crystal; case; method; remark; result
gaseous CoH(chd); name: (1,3-cyclohexadiene)hydridocobalt; ωB97M-V without VV10//ωB97X-D3(BJ); not checked against measurements; orientationally averaged static electronic polarizability 14.8 Å^3
amorphous InGaZnO4 with an O vacancy, quenched at a rate of 270 K/ps; 3-site average, 2 In + 1 Ga around O, EF = E_CBM, chemical potential from ½O2; HSE06; "a learned potential made the glass; not checked against measurements"; energy required to form the defect in charge state +2 3.81 eV